DFT results

Q: What does r2SCAN give for Rh3GaSb in P4/nmm?
A: The net magnetic moment is 0.00 μB per atom.

Q: What does r2SCAN give for tetragonal TiGaGe in #129?
A: The density is 6.28 g/cm³, the energy above competing phases is 66 meV/atom, the cohesive energy is 4.21 eV/atom and the states at Fermi level is 0.49 per eV per atom.

Task: estimate the r2SCAN result for the (11-3) face of monoclinic Sr3Ta2O8 in #15.
Answer: surface energy 0.66 J/m²

Task: estimate the r2SCAN result for the (111) face of cubic HfGa7Sb8 in #216 (remark: on the second side of (111), C next to Ga, H to Hf and Sb).
Answer: energy of CH4's fragments side by side in r2SCAN 1.04 eV

Q: What does G₀W₀@r²SCAN give for NiMnF8 in Imm2 (start: r²SCAN)?
A: The band gap by G0W0 from r2SCAN is 3.09 eV, the least direct gap within one spin by G0W0 from r2SCAN is 3.21 eV, the splitting of the conduction edge between the spins by G0W0 from r2SCAN is 0.00 eV and the splitting of the valence edge between the spins by G0W0 from r2SCAN is 0.00 eV.

Task: estimate the RPBE result for the (110) face of orthorhombic ScCo2RuB2 in #65.
Answer: adsorption energy of N by RPBE -1.23 eV

Task: estimate the r2SCAN result for the (001) face of tetragonal Mg3CdTe4 in #115 (remark: may be polar).
Answer: surface energy 1.25 J/m²

Task: estimate the r²SCAN+rVV10 result for rhombohedral LiDyTe2 in #166.
Answer: shear modulus 23 GPa and Young's modulus 57 GPa

Task: estimate the r2SCAN result for the (101) face of orthorhombic Lu2GeO5 in #58.
Answer: surface energy 0.95 J/m²

Q: What does r²SCAN+D4 give for trigonal LiB26N26 in #147?
A: The shear modulus is 100 GPa and the Young's modulus is 246 GPa.

Task: estimate the HSE06 result for orthorhombic Cs3NaCd4Te6 in #22.
Answer: calculated least direct gap 2.36 eV

Task: estimate the HSE06 result for monoclinic LuTiO3 in #9.
Answer: calculated least direct gap 1.30 eV

Q: What does r²SCAN, without spin-orbit coupling, averaged at 300 K, over all directions give for SrMg2As2 in P-3m1?
A: The mean hole mass is 0.63 mₑ.

Q: What does r²SCAN+rVV10 give for the (100) face of cubic Li3VO4 (lithium orthovanadate) in #215?
A: The surface energy is 1.15 J/m².

Q: What does r2SCAN give for monoclinic Mo3GaSi5 in #5?
A: The formation energy is -0.41 eV per atom.

Task: estimate the the study of doping limits (r²SCAN, against HSE06's band edges) result for cubic silver molybdate.
Answer: n-type doping limit below the conduction-band bottom 1.63 eV

Q: What does r2SCAN give for the (100) face of cubic Y4As3Se in #221?
A: The surface energy is 0.71 J/m².

Task: estimate the r²SCAN+rVV10 result for CoSiN2 in Pna21.
Answer: shear modulus 108 GPa and Young's modulus 279 GPa

Q: What does r2SCAN give for hexagonal CdMo4S8 in #194?
A: The net magnetic moment is 0.00 μB per atom.

Task: estimate the r2SCAN result for the (001) surface of V5NiRh2 in P-4m2.
Answer: work function 4.71 eV

Q: What does r2SCAN give for orthorhombic Ca5Sn2As6 in #55 (temperature: 300)?
A: The lattice thermal conductivity in its best direction at 300 K by the Boltzmann equation in r2SCAN is 2.04 W/(m K), the mean lattice thermal conductivity with one isotope of each element at 300 K by the Boltzmann equation in r2SCAN is 1.28 W/(m K), the share of the heat-carrying phonons' scattering that is by four-phonon collisions at 300 K by the Boltzmann equation in r2SCAN is 8.0 %, the free path beyond which half of the heat is carried at 300 K by the Boltzmann equation in r2SCAN is 11.1 nm, the lattice thermal conductivity along a at 300 K by the Boltzmann equation in r2SCAN is 0.93 W/(m K) and the lattice thermal conductivity along b at 300 K by the Boltzmann equation in r2SCAN is 0.85 W/(m K).

Task: estimate the r2SCAN result for the (0001) face of rhombohedral ScGa2O2 in #166.
Answer: work function 3.90 eV

Task: estimate the DD-r²SCANH with spin-orbit coupling result for rhombohedral K3Cu3P2 in #166.
Answer: excess of the least direct gap over the band gap by DD-r2SCANH 0.08 eV

Task: estimate the HSE06 result for orthorhombic MgTe (magnesium telluride) in #62.
Answer: calculated band gap 2.93 eV
Measurements on MgTe (phase not stated) find a band gap of 3.5 eV (approximate value).